{"compound": "ScBC", "space_group": "Cmcm", "method": "r2SCAN", "logarithmic moment ω_log of the Eliashberg spectral function at the r2SCAN level [meV]": 45.3, "twice the first moment of the Eliashberg function α²F(ω) in r2SCAN [meV²]": 1097}